{"formula": "AgGaS₂", "sg": "Pna2₁, No. 33", "xc": "r2SCAN with spin–orbit coupling", "valence-band spin splitting Δv [meV]": 6, "k-linear spin-splitting coefficient of the valence band [eV Å]": 0.09, "CB spin splitting [meV]": 0.00}
{"formula": "Na₂YGaCl₆", "sg": "R3, No. 146", "xc": "r2SCAN with spin–orbit coupling", "valence-band spin splitting Δv [meV]": 0.00, "CB spin splitting [meV]": 33}
{"formula": "Rb₂HfIBr₅", "sg": "I4mm, No. 107", "xc": "r2SCAN with spin–orbit coupling", "valence-band spin splitting Δv [meV]": 0.00, "conduction-band spin-orbit splitting ΔSO [eV]": 0.29, "CB spin splitting [meV]": 0.00}
{"formula": "CsRbBeCl₄", "sg": "P2₁/m, No. 11", "xc": "r2SCAN with spin–orbit coupling", "valence-band spin splitting Δv [meV]": 0.00, "k-linear spin-splitting coefficient of the valence band [eV Å]": 0.00, "CB spin splitting [meV]": 0.00, "spin-splitting strength α in the conduction band [eV Å]": 0.00}